First-principles data

| formula | space group | case | method | result |
|---|---|---|---|---|
| Ni$_6$CoMn | P4/mmm, #123 | - | PBE | density of states within about 0.2 eV of the Fermi level 1.145 states/eV per atom; spin polarisation near the Fermi level -63.69 %; largest spin moment on one atom 3.297 μB |
| Ta2WGe6 | C222 | -3% uniaxial strain along [100] | LDA | density of states within about 0.2 eV of the Fermi level 0.323 states/eV per atom |